| Compound | Space group | System | Theory | Volume per atom [Å³/atom] |
|---|---|---|---|---|
| ScAl3O6 | R3 | +3.6% uniaxial strain along [0001] | r²SCAN | 9.4 |
| Ag3Cu2NiSn2 | Amm2, No. 38 | - | optB88-vdW | 17.1 |